First-principles data

Li2NiO3(010) surface (No. 12), 12.6 Å film by DFT-PBEsol => work function 5.49 eV
TiTa2Si2(100) surface (No. 127), 9.9 Å film by DFT-PBEsol => work function 4.37 eV
Cr4AlGeC2(11-20) surface (No. 187), 4.3 Å film by hybrid DFT (HSE06) => work function 3.97 eV
Ni3Cu(010) surface (No. 12), 7.4 Å film by DFT-PBEsol => work function 4.56 eV